Calculated properties

Within DFT (r2SCAN), a neutral Ir vacancy in IrAlO4 (I41md) (48-atom cell) is found to have a D(E) averaged from about 0.4 eV below to about 0.4 eV above EF of 0.459 states/eV per atom. Te_I (site 2 of 4) in I₄Ra (P-1, #2) (substitution level 1/24) was studied in DFT (PBEsol), where its computed E_LUMO − E_HOMO equals 0.265 eV. Within r2SCAN+SOC, AuGaZn₂ (P4/mmm, #123) is found to have an E_form of -0.11 eV/atom. Within PET-OMat-S (machine-learned potential), Co₄FeNi₆Pt (Immm, #71) is found to have a Voigt–Reuss–Hill shear modulus of 89.60 GPa, an aggregate Young's modulus Y (VRH) of 233.1 GPa, a maximum zone-centre phonon frequency ω_max of the modelled cell of 264.7 1/cm, an excess enthalpy over a mechanical mixture of Immm FePt₅Ni₆ and Immm FeCo₅Ni₆ of 0.360 meV per atom, a Hill-averaged Poisson ratio of 0.301 and a polycrystalline P-wave velocity of 5.550 km s⁻¹. Ge₂Se₂SnTe (Cmc2₁, #36) was studied in N12-SX, where its computed bandgap equals 1.08 eV. Within hybrid DFT (HSE06), a (100)-oriented La₄SrTe₅ surface (I4/mmm, #139) (slab thickness = 4.5 Å) (remark: doubtful: it includes the strain energy of another functional's geometry) is found to have a specific surface energy of 0.68 J/m2. Within DFT (PBEsol), AgAl₂Cu₄Ni (R3m, #160) (remark: without LO-TO splitting) is found to have a highest optical phonon frequency at Γ of 307 1/cm. Within r2SCAN+rVV10, the (10-10) surface of MnGe (P6/mmm) (15.9 Å film) is found to have an E_vac − EF of 4.52 eV. Within DFT (r2SCAN), a (110)-oriented CrMnTiV surface (P4mm, #99) (slab thickness = 8.2 Å) (remark: doubtful: the cells may be in different spin or electronic states, so their differences needn't come from the stated change) is found to have a film thickness measured between the outermost atomic centers of 6.296 angstrom and a shortest interatomic distance d_min of 2.354 angstrom. AgRb₂Se₄V (Fddd, #70) was studied in HISS, where its computed bandgap equals 2.22 eV. a (10-10)-oriented Cd₃MgS₆Zn₂ surface (P31m, #157) (slab thickness = 12.0 Å) was studied in vdW-DF-cx (remark: doubtful: it includes the strain energy of another functional's geometry), where its specific surface energy equals 0.53 J/m2. Al₄PtSi (R-3m, #166) was studied in optB88-vdW, where its D(E) averaged from about 0.2 eV below to about 0.2 eV above EF equals 0.300 states/eV per atom. The (0001) surface of V3Ru2Fe2 (R-3m) (5.9 Å film) was studied in DFT (r2SCAN) (remark: doubtful), where its specific surface energy equals 2.72 J/m2. Within PET-MAD-S 1.6 (machine-learned potential), a (010)-oriented Nb₆Ti₂Zr surface (C2/m, #12) (slab thickness = 4.6 Å) is found to have a specific surface energy of 2.01 J/m2. In₈Sr (I4/mmm, #139) was studied in hybrid DFT (HSE06), where its D(E) averaged from about 0.4 eV below to about 0.4 eV above EF equals 0.392 states/eV per atom. Within DFT (r2SCAN), AlC₄CrTa₆ (P-6m2, #187) is found to have an a of 3.101 angstrom and a unit cell dimension c of 18.69 angstrom. Ga_Zn in stannite-type CuInS₄Zn₂ (substitution level 1/8) was studied in DFT (PBEsol), where its computed largest Eg near the Fermi energy equals 0.608 eV and its computed E_LUMO − E_HOMO equals 0.000 eV. AsF₂PSr₂ (Pm, #6) was studied in r2SCAN+D3(BJ), where its D(E) averaged from about 0.4 eV below to about 0.4 eV above EF equals 0.149 states/eV per atom and its excess enthalpy over a mechanical mixture of Cmcm SrAsF and Cmcm SrPF equals 8.868 meV per atom. Within MACE-MPA-0+D3(BJ) (machine-learned potential), Cl_S in HgMgS₂ (I-42d, #122) (substitution level 1/16) is found to have a ΔE_sub of -0.69 eV. A neutral O interstitial in WB2 (R-3m) (36-atom cell) was studied in AM05, where its D(E) averaged from about 0.4 eV below to about 0.4 eV above EF equals 0.190 states/eV per atom. Zn substituting for Al (site 3 of 3) in Cu4Al3 (R3m) (16.7% Zn) was studied in rMGGAC, where its D(E) averaged from about 0.4 eV below to about 0.4 eV above EF equals 0.264 states/eV per atom. Al₄IrPt₃Sr₂ (C222, #21) was studied in BEEF-vdW, where its D(E) averaged from about 0.4 eV below to about 0.4 eV above EF equals 0.469 states/eV per atom. a (100)-oriented Na₂NiO₂Rb surface (I4/mmm, #139) (slab thickness = 4.6 Å) was studied in hybrid DFT (HSE06), where its electron affinity χ equals 1.53 eV. 9R-barium ruthenate (R-3m, #166) was studied in OFR2 (remark: doubtful: the average over energy may be far from the value at the Fermi level itself, and can even change the other way), where its D(E) averaged from about 0.4 eV below to about 0.4 eV above EF equals 0.608 states/eV per atom. a (110)-oriented AlFe₂W surface (P4/mmm, #123) (slab thickness = 16.1 Å) was studied in DFT-LDA (remark: doubtful: it includes the strain energy of another functional's geometry), where its specific surface energy equals 2.80 J/m2. Within DFT (PBEsol), Cd₃Mg₂Se₃Te₂ (R3m, #160) (remark: without LO-TO splitting) is found to have a highest optical phonon frequency at Γ of 309 1/cm. Within DFT (PBEsol), a (110) film of Cs2Ga2As2O (about 8 Å thick (on the ordered crystal's own axes)) is found to have an electron affinity χ of 1.83 eV. Within DFT (r2SCAN), a (10-10)-oriented MgRhY surface (P-62m, #189) (slab thickness = 18.8 Å) is found to have a D(E) averaged from about 0.2 eV below to about 0.2 eV above EF of 0.492 states/eV per atom. Within DFT (PBEsol), a (110)-oriented Ba₅Bi₅Ga₂ surface (C2/m, #12) (slab thickness = 4.5 Å) is found to have an E_vac − EF of 2.56 eV. a (001)-oriented HfO₅Y₂ surface (Cmcm, #63) (slab thickness = 16.1 Å) was studied in HSE06@PBE, where its computed smallest valence-to-conduction band gap at the same k-point equals 4.647 eV. Within hybrid DFT (HSE06), a (11-20)-oriented delta-Al₃Pd₂ surface (slab thickness = 4.2 Å) is found to have a D(E) averaged from about 0.2 eV below to about 0.2 eV above EF of 0.495 states/eV per atom. Within mBEEF, CaFePRuSi (Imm2, #44) is found to have a computed bandgap of 0.00 eV.